crystal, space group, case, theory, E_vac − E_VBM [eV]
3R-zirconium dichloride, -, "freestanding sheet, 2 monolayers", PBE+D3(BJ), 4.0
ZnSnBr6, R3, "sheet, 3 layers", PBE+D3, 7.2